Calculated properties

charge-compensated Y/Ga co-doped polar orthorhombic ZrO2 (Pca2_1) with Y on 6.25% and Ga on 6.25% of cation sites and vacancies on 3.12% of O sites, 0 GPa, Zr28Y2Ga2O62 quasirandom supercell, single configuration, single domain, 1-axis on the long axis, 3-axis on the polarization vector as defined from cubic fluorite
functional: r2SCAN+rVV10
remark: not checked against measurements
d31: 9.3 pm/V
d32: -5.7 pm/V
d15: -0.2 pm/V
d24: 14.6 pm/V